Calculated properties

Q: What does DFT-PBEsol give for K2 Pd1 S2 (Cmc21, orthorhombic)?
A: The CBM effective mass is 0.74 m0.

Q: What does DFT-r2SCAN give for Al3 O14 Si2 Sr3 V1 (P321, trigonal) (remark: doubtful)?
A: The CBM effective mass is 2.71 m0.

Task: estimate the DFT-PBEsol result for ordered Mg0.5Cd0.5S (P3m1, trigonal) (cell parameters taken from MgZnS2).
Answer: CBM effective mass 0.21 m0

Task: estimate the rSCAN result for Cu1 F2 Li1 Pb2 S2 (P-4m2, tetragonal) ((001) biaxial strain, ε = -3.6%).
Answer: CBM effective mass 0.32 m0

Task: estimate the DFT-HSE06 result for ordered Cs0.25K0.75Cl2F (I4/mmm, tetragonal).
Answer: CBM effective mass 0.62 m0

Q: What does vdW-DF-cx give for a two-dimensional structure of Mg1 S1 Se1 Sn1 (strained +2.25% along both in-plane axes)?
A: The CBM effective mass is 0.22 m0.

Q: What does DFT-r2SCAN give for LiCN (Pnma) (remark: doubtful: it relaxed to a cell whose proportions differ from the given one's by over 8%)?
A: The CBM effective mass is 1.05 m0.

Task: estimate the DFT-PBEsol result for KCdCO3H (P-6m2, hexagonal).
Answer: CBM effective mass 0.34 m0

Q: What does HSE06+D3(BJ) give for SiF4 (tetrafluorosilane) (C2/c, monoclinic)?
A: The CBM effective mass is 0.64 m0.

Q: What does rSCAN give for Ag2 Cl6 Na1 Sc1 (R3, rhombohedral) (remark: doubtful)?
A: The CBM effective mass is 2.75 m0.

Task: estimate the DFT-HSE06 result for Rb1 Te1 (P-62m, hexagonal) (pressurized to 2 GPa).
Answer: CBM effective mass 0.19 m0

Q: What does DFT-PBEsol give for anti-Ruddlesden-Popper Sr4Sb2O?
A: The CBM effective mass is 0.20 m0.

Q: What does DFT-r2SCAN give for As3 Cd2 Rb1 Zn2 (P-4m2, tetragonal)?
A: The CBM effective mass is 0.22 m0.

Task: estimate the rev-vdW-DF2 result for Hf4SnS9Se (P3m1).
Answer: CBM effective mass 0.55 m0

Q: What does DFT-PBEsol give for BaSr2AlO4F (I4/mcm)?
A: The CBM effective mass is 0.38 m0.

Task: estimate the HSE06+D3(BJ) result for C6H7N3O3 (P21/c, monoclinic) ((001) biaxial strain, ε = -0.8%).
Answer: CBM effective mass 3.47 m0

Task: estimate the r²SCAN+D4 result for Cs2H2SSe (P-1) (at 1.5 GPa).
Answer: CBM effective mass 0.47 m0

Task: estimate the GLLB-SC result for Ba1 S4 Sn1 Sr1 (I4mm, tetragonal).
Answer: CBM effective mass 0.50 m0

Task: estimate the rVV10 result for C6H6AlIO2 (P-1, triclinic) (remark: doubtful).
Answer: CBM effective mass 3.18 m0

Task: estimate the AM05 result for Ag2 Hf1 Mg1 Se4 (I-4, tetragonal) (remark: doubtful).
Answer: CBM effective mass 0.39 m0

Task: estimate the mTASK result for SiBr3At (Pmn21) (remark: doubtful).
Answer: CBM effective mass 5.82 m0

Task: estimate the r²SCAN+D4 result for C22H14N2O2S (C2/c, monoclinic) ((100) biaxial strain, ε = +0.8%) (remark: doubtful).
Answer: CBM effective mass 3.99 m0

Q: What does DFT-r2SCAN give for B6 C1 Na1 (Amm2, orthorhombic) ((001) biaxial strain, ε = +1%)?
A: The CBM effective mass is 0.35 m0.

Q: What does r²SCAN+D3(BJ) give for C4H6N4O3S2 (P-1, triclinic)?
A: The CBM effective mass is 2.94 m0.

Task: estimate the HSE06+D3 result for C14H8Se2 (Pbca, orthorhombic) (pressurized to 4 GPa).
Answer: CBM effective mass 1.33 m0

Q: What does DFT-PBEsol give for ZnSnO3 (zinc metastannate) (I4/mcm, tetragonal)?
A: The CBM effective mass is 0.13 m0.

Task: estimate the rVV10 result for C4H8N3O4As (P1, triclinic) (remark: doubtful).
Answer: CBM effective mass 4.70 m0

Q: What does DFT-PBEsol give for Al1 K1 O4 Si1 (I-4, tetragonal)?
A: The CBM effective mass is 0.50 m0.

Task: estimate the DFT-PBEsol result for Ag4 Cl5 Cu1 (R3m, rhombohedral) ((0001) biaxial strain, ε = +0.8%) (remark: doubtful: the gap is so narrow that the bands may be inverted).
Answer: CBM effective mass 0.22 m0

Q: What does DFT-r2SCAN give for ordered In0.125Ga0.375Al0.5As (C2, monoclinic)?
A: The CBM effective mass is 0.13 m0.

Q: What does DFT-r2SCAN give for As3 Li1 O8 (C2/m, monoclinic) ((001)-plane biaxial strain: +3%, cell clamped out of plane)?
A: The CBM effective mass is 0.52 m0.

Q: What does EV93 give for Br1 H4 Sb1 (P4/nmm, tetragonal)?
A: The CBM effective mass is 0.67 m0.